Q: What does DFT-PBEsol give for the (10-10) surface of PtZnSn2 in P-3m1 (11.4 Å film) (remark: doubtful: it includes the strain energy of another functional's geometry)?
A: The specific surface energy is 0.80 J/m².

Q: What does DFT-PBE give for a H-for-O substitution (HO) in silver(I) oxide (Ag₂O) in P4₂/nnm ((001)-oriented, in-plane biaxial strain of -1.6%, 1 of 8 sites doped)?
A: The unit-cell edge length a is 4.739 angstrom, the unit-cell edge length c is 4.796 angstrom, the mean distance between the dopant and its 4 nearest neighbours is 1.817 angstrom and the volume change per atom is -3.002 %.

Q: What does DFT-PBEsol give for NaSrP in P-62m?
A: The calculated energy gap is 1.15 eV.

Task: estimate the DFT-PBEsol result for Ga5AlP6 in C222.
Answer: calculated largest gap near E_F 1.460 eV and calculated energy gap between occupied and unoccupied states 1.460 eV